First-principles data

| Compound | Space group | Case | Method | Remark | Mean electron mass [electron masses] |
|---|---|---|---|---|---|
| cubic lead titanate | - | - | DFT (LDA) | doubtful | 0.66 |
| LaSbAl$_{2}$O$_{6}$ | R32, no. 155 | - | DFT-PBEsol | - | 0.29 |
| K$_{4}$ZnP$_{2}$ | C222$_{1}$, no. 20 | biaxially strained by +1.5% in the (001) plane | DFT (LDA) | - | 0.24 |
| SnGeSi$_{14}$ | P-4m2, no. 115 | - | TPSS | - | 0.27 |